| Crystal | Space group | Functional | Formation energy [eV/atom] |
|---|---|---|---|
| CsIrP | P4/nmm | vdW-DF3-opt2 | -0.55 |
| PbLu2Se4 | Pnma | r2SCAN+rVV10 | -1.68 |
| CsBaPt4 | F-43m | r2SCAN+rVV10 | -0.48 |
| DyCuAs2 | P4/nmm | r2SCAN meta-GGA | -0.95 |
| PdTl | Pm-3m | r2SCAN meta-GGA | -0.15 |
| ReAlSi | P4/nmm | DFT-LDA | -0.53 |
| Ba2MgPoO6 | Fm-3m | r2SCAN+rVV10 | -2.37 |
| NdIr4B4 | P42/n | r2SCAN meta-GGA | -0.63 |
| BaPtAl | P4/nmm | r2SCAN+rVV10 | -0.86 |
| GdZnPO | R-3m | r2SCAN+rVV10 | -2.07 |
| Na5GdMo4O16 | I41/a | r2SCAN meta-GGA | -2.41 |
| Rb2Zr11NbTe8 | Cmmm | r2SCAN meta-GGA | -0.86 |
| UWO6 | R-3 | r2SCAN+D4 | -2.73 |
| AlZrTe | I4/mmm | r2SCAN+rVV10 | -0.68 |
| ScNi4Pd | F-43m | DFT (PBE) | -0.39 |
| K2Ag3Ca3Br11 | Cm | r2SCAN+rVV10 | -1.64 |